Q: What does CCSD(T)//PBE0-D3(BJ) give for the gas-phase reaction Lu(OiPr)3 → LuH(OiPr)2 + Me2CO (remark: not checked against measurements; the saddle lies below the separated products)?
A: The activation enthalpy at 298 K (one step) is 109.1 kJ/mol.

Task: estimate the PBE0-D3(BJ) result for the gas-phase reaction MnCp2 + H2O → MnCp(OH) + CpH (remark: not checked against measurements; the saddle lies below the separated products; a ground state's spin is unsure; the barrier from the reactants' complex may be much higher).
Answer: activation enthalpy at 298 K (one step, from separated reactants) 23.2 kJ/mol and activation entropy at 298 K and 1 bar (one step, from separated reactants) -157 J/(mol K)

Q: What does PW6B95-D3(BJ)//ωB97X-D3(BJ) give for the homogeneous gas reaction in which SiHCl3 and AlCl3 swap ligands to yield SiCl4 and AlHCl2 (remark: not checked against measurements)?
A: The activation enthalpy at 298 K (from separated reactants, singlet path) is 74.0 kJ/mol.

Q: What does PW6B95-D3(BJ)//ωB97X-D3(BJ) give for the gas-phase protolysis Ni(CH2CHCH2)Cp + CH3OH → Ni(CH3O)Cp + CH3CHCH2 (remark: the same calculation in ωB97M-V missed its lab check on activation energies; spin-contaminated)?
A: The activation enthalpy at 298 K (from separated reactants, singlet path) is 68.9 kJ/mol.

Task: estimate the CCSD(T)//PBE0-D3(BJ) result for the gas-phase reaction Se(NiPr2)2 → SeH(NiPr2) + iPrN=CMe2 (remark: not checked against measurements).
Answer: activation enthalpy at 298 K (one step) 153.4 kJ/mol

Task: estimate the CCSD(T)//PBE0-D3(BJ) result for the gas-phase reaction Mg(OMe)2 + H2O → Mg(OH)(OMe) + MeOH (remark: not checked against measurements; the saddle lies below the separated products; the reactants first form a complex; the barrier from the reactants' complex may be much higher).
Answer: activation enthalpy at 298 K (one step, from separated reactants) -79.6 kJ/mol

Task: estimate the PW6B95-D3(BJ)//ωB97X-D3(BJ) result for the protonolysis reaction WF6(g) + HI(g) → WF5I(g) + HF(g) (remark: the same calculation in ωB97M-V missed its lab check on activation energies; part of the path wasn't followed, so the barrier may be higher).
Answer: activation enthalpy at 298 K (from separated reactants, singlet path) 118.3 kJ/mol

Q: What does CCSD(T)//ωB97X-D3(BJ) give for the protonolysis reaction SiCl(CH3)3(g) + HCOOH(g) → Si(CH3)3(OCHO)(g) + HCl(g) (remark: the same calculation in ωB97M-V missed its lab check on activation energies)?
A: The activation enthalpy at 298 K (from separated reactants, singlet path) is 100.1 kJ/mol.

Task: estimate the PBE0-D3(BJ) result for the gas-phase reaction TaCl4(NEtMe) → TaCl4(NHMe) + C2H4 (remark: not checked against measurements).
Answer: activation enthalpy at 298 K (one step) 266.4 kJ/mol and activation entropy at 298 K and 1 bar (one step) 11 J/(mol K)

Q: What does r2SCAN-D4//ωB97X-D3(BJ) give for the gas-phase reaction Si(CH3)3(N(CH3)2) + SiH3NHSiH3 → Si(CH3)3(N(SiH3)2) + HN(CH3)2 (second reactant: a molecular model of an imide bridge; surface modeled: silicon nitride) (remark: not checked against measurements)?
A: The activation enthalpy at 298 K (from separated reactants, singlet path) is 98.1 kJ/mol.

Task: estimate the ωB97M-V//PBE0-D3(BJ) result for the gas-phase reaction Zr(NMe2)3(NEt2) → ZrH(NMe2)3 + EtN=CHMe (remark: not checked against measurements; the saddle lies below the separated products).
Answer: activation enthalpy at 298 K (one step) 147.8 kJ/mol, Gibbs energy of activation at 298 K and 1 bar (one step) 152 kJ/mol, Gibbs energy of activation at 500 K and 1 bar (one step) 154 kJ/mol and Gibbs energy of activation at 700 K and 1 bar (one step) 156 kJ/mol

Task: estimate the PBE0-D3(BJ)//ωB97X-D3(BJ) result for the silyl-transfer reaction SiH2I2 + SiH4 → SiH3SiHI2 + H2 in the gas phase (remark: not checked against measurements).
Answer: activation enthalpy at 298 K (from separated reactants, singlet path) 238.0 kJ/mol

Task: estimate the CCSD(T)//ωB97X-D3(BJ) result for the protonolysis reaction SiHCl3(g) + HCOOH(g) → SiCl3OCHO(g) + H2(g) (remark: the same calculation in ωB97M-V missed its lab check on activation energies).
Answer: activation enthalpy at 298 K (from separated reactants, singlet path) 104.2 kJ/mol

Task: estimate the r2SCAN-D4//ωB97X-D3(BJ) result for the gas-phase abstraction Ru(C6H6)(chd) + NH2 → Ru(cyclo[CH2CHCHCHCHCH])(C6H6) + NH3 (chd: 1,3-cyclohexadiene) (remark: the same calculation in ωB97M-V missed its lab check on activation energies).
Answer: activation enthalpy at 298 K (from separated reactants, doublet path) -10.7 kJ/mol

Q: What does ωB97M-V//ωB97X-D3(BJ) (ωB97X-V for some structures) give for the gas-phase reaction MoOF4 + SiH3OH → Mo(OSiH3)(OH)F4 (second reactant: a molecular model of a lone silanol, in its smallest model; surface modeled: silica) (remark: not checked against measurements)?
A: The activation enthalpy at 298 K (from separated reactants, singlet path) is 90.9 kJ/mol.

Task: estimate the PW6B95-D3(BJ)//ωB97X-D3(BJ) result for the gas-phase abstraction Pt(MeCp)(CH3)3 + CH3 → Pt(MeCp)(CH2)(CH3)2 + CH4 (remark: the same calculation in ωB97M-V missed its lab check on activation energies).
Answer: activation enthalpy at 298 K (from separated reactants, doublet path) 34.2 kJ/mol